nickel disilicide in Fm-3m, cubic, bound H–vacancy pair, with the vacancy on the Si site,, H coordinated by 1 Ni and 1 Si / r²SCAN+rVV10 on rescaled r²SCAN geometries (remark: not checked against measurements) / vacancy trapping energy of interstitial hydrogen neglecting zero-point energy (positive when trapping is favorable): 1.19 eV / H–vacancy binding energy (relative to interstitial H, positive for attraction, with r2SCAN ZPE correction): 1.14 eV